Calculated properties

At the LDA level, AgNCO in R3m (at the lattice parameters of NaNCO) shows an effective mass of electrons of 0.70 mₑ. According to PBEsol, GaAlO3 in R3c has an effective mass of electrons of 0.33 mₑ. According to PBE+rVV10L, a sheet of Bi2Te2Se (+0.75% biaxial strain in its plane) has an effective mass of electrons of 0.09 mₑ. At the GLLB-SC level, TaNbO5 in Pm (ε = -2.25% along [100], all other strain components zero) (remark: doubtful) shows an effective mass of electrons of 0.70 mₑ.